Computed values

- CCHCCHCO* dissociation into CHCCHC* and CO* on Ir(111): RPBE//rev-vdW-DF2 (remark: not checked against measurements) reaction energy relative to isolated adsorbed species, without coadsorbate interactions -0.75 eV
- dissociation of adsorbed C₂H₂ into 2 adsorbed CH on the Si-terminated TaSi₂(101̄2) surface: optB88-vdW//rev-vdW-DF2 (remark: not checked against measurements) reaction energy relative to isolated adsorbed species, without coadsorbate interactions -0.48 eV